{"formula": "CoNi4Si10", "sg": "R-3m", "case": "at 9 GPa", "xc": "LAK", "volume [Å³/atom]": 12}